Simulation summary

monoclinic HfO2 in P21/c, Te on O's site, charge -1, spin 1/2, on the O site with 3 Hf at a mean 2.08 Å, about C1 symmetry, nucleus: O with 4 Hf at 2.13 to 2.21 Å, 2.13 Å from the atom with the most spin
functional: DD-PBE0 on HSE06 geometries
¹⁷O isotropic hyperfine coupling constant: 0.88 MHz
¹⁷O dipolar hyperfine coupling T (A∥ = a_iso + 2T): -3.20 MHz
quadrupolar coupling constant χ of oxygen-17: -1.06 MHz
Voronoi spin population of the atom: 0.043 electrons

bare Ta(110) surface, reaction F* + BF2* → BF3 (ligand's removal by a reducing agent's fragment; following BF3 → BF2* + F*; the grafted B is bonded to three Ta of the surface), 1.23 nm² surface cell
functional: transition-state theory on rev-vdW-DF2//r2SCAN+rVV10
remark: not checked against measurements; the products lie above the transition state
lg(k/s⁻¹) at 100 °C: 3.1
lg(k/s⁻¹) at 200 °C: 5.0
lg(k/s⁻¹) at 300 °C: 6.2
lg(k/s⁻¹) at 400 °C: 7.1

oxidation of Si(SiH3)2F-H at its Si-H bond by H2O2 with F⁻ ions in aqueous solution (cluster model of Si), multi-step oxidation pathway, 3 extra explicit waters, 1 mol L⁻¹ pre-associated etchant
functional: LC-ωPBE-D3(BJ)/SMD//B3LYP-D4
remark: this method missed its lab check
ΔG‡(25 °C, largest rise from reactants or any earlier minimum, incl. off-path): 99.0 kJ/mol
log10 of the Eyring rate constant per bond (s⁻¹) at 25 °C and 1 M preassociated etchant: -4.5

aqueous cleavage of the Ga-O bond of Ga(OH)2(H2O)-OZn(OH)(H2O)2 (a cluster model of an oxide of In, Ga, Zn or Sn, such as IGZO or ITO) by OH⁻, 3 additional explicit water molecules, 1 M etchant, hydrolysis
functional: r2SCAN-D4/SMD//B3LYP-D4
remark: this method missed its lab check; the change with temperature is unreliable; the metal has fewer neighbors than in many solids, so may react far more easily than its film; the metal may hold too few waters; ωB97M-V's barriers on metals are below measured ones; forms with a further bridge, which can be much lower, were left out
log10(k_Eyring/s⁻¹) per bond at 80 °C with 1 mol/L etchant: 9.1

aqueous peracetic acid–HF oxidation of the Si–H bond of Si(GeH3)3–H as a molecular model of SiGe, 3 more explicit waters, c(etchant) = 1 mol/L, etchant preassembled, oxidation in one step
functional: r2SCAN-D4/SMD//B3LYP-D4
remark: this method missed its lab check
Gibbs free energy of the reactant complex relative to the separated reactants at 25 °C: 20.6 kJ/mol
ΔG‡ vs separated reactants (Si–O and H–O formation, Si–H and O–O cleavage, transfer of 4 H, 25 °C): 87.0 kJ/mol
ΔG(separated reactants → product complex) at 25 °C: -377.4 kJ/mol

HfN in Fm-3m, cubic, vacancy-assisted Sb migration, substituting for Hf, as a complex with a vacant Hf site
functional: r2SCAN meta-GGA
remark: not checked against measurements
vacancy–solute binding energy, positive for attraction: 0.48 eV

C2H2 adsorbate on RuSi(110) in the CsCl structure, terminated by both Ru and Si, carrying 14.4 preadsorbed Si per nm², surface cell area 0.97 nm²
functional: rev-vdW-DF2
remark: the surface itself rearranges; an adsorbed state may be short-lived
net Bader charge of the adsorbate: -2.41 e
change in work function due to adsorption: -0.25 eV
highest unscaled harmonic adsorbate frequency ω_max: 2972 1/cm

gas-phase ion-pair formation e⁻ + GeMe3(dmp) → GeMe3⁻ + dmp⁺ (rearranged) + e⁻, dmp: 3-dimethylaminopropyl
functional: r2SCAN-D4//ωB97X-D3(BJ)
remark: not checked against measurements
thermodynamic threshold energy at 0 K: 7.03 eV

transition state for gas-phase ligand exchange between SnH3(CH3) and BH3 to give SnH4 and BH2CH3, reaction path with spin multiplicity 1
functional: ωB97X-D3(BJ)
B-C distance (forming bond): 2.02 Å
MBO of the forming B–C bond: 0.45

(111)-oriented silicon with its outermost atoms capped 1:1 by CH3, C atom (in CF2; bonded to 2 F, and to C and Si of the surface) of reacted CF2 (turned into C2H3F2 (with CH3 from the slab, on Si)), coverage = 0.87/nm2
functional: r2SCAN ΔSCF on r2SCAN+rVV10 geometries
remark: not checked against measurements; other products may be lower
ΔBE(C 1s) vs. gas-phase CF2 (reference C bonded to 2 F): -5.71 eV
initial-state contribution to the C 1s core-level shift relative to C bonded to 2 F in gas-phase CF2: -1.75 eV
C 1s BE shift due to final-state effects, referenced to C with 2 bonded F neighbors in CF2 vapor: -3.96 eV

W–N bond scission by HF(aq) in the WO2(OH)-NHWO2OH cluster model of an oxidized W nitride surface, with 3 extra explicit water molecules and 1 M etchant, route where the new group first attaches to the metal
functional: ωB97M-V/C-PCM//B3LYP-D4
remark: this method missed its lab check; the metal has fewer neighbors than in many solids, so may react far more easily than its film; the metal may hold too few waters; ωB97M-V's barriers on metals are below measured ones; forms with a further bridge, which can be much lower, were left out
ΔG‡ at 25 °C (maximum rise in G from the reactants or any prior minimum): 0.0 kJ/mol
log10(k_Eyring/s⁻¹) per bond at 25 °C with 1 mol/L etchant: 12.8

cleavage of H from cyclo[CCHCH2CH2CHCHCHCH]*, yielding cyclo[CCHCH2CHCHCHCHCH]* and H*, on the (101) facet of Al/Cu-terminated θ-CuAl2
functional: harmonic transition-state theory on optB88-vdW//rev-vdW-DF2
remark: the same calculation in rev-vdW-DF2 missed its lab check on barriers; the barrier may be too low, as DFT didn't follow the whole path
log10 of the forward rate constant in s⁻¹ at 200 °C: 0.0
log10 of the forward rate constant in s⁻¹ at 300 °C: 2.3
log10 of the forward rate constant in s⁻¹ at 400 °C: 4.0
log10 of the reverse reaction rate per site in s⁻¹ at unit coverages and 300 °C: 3.1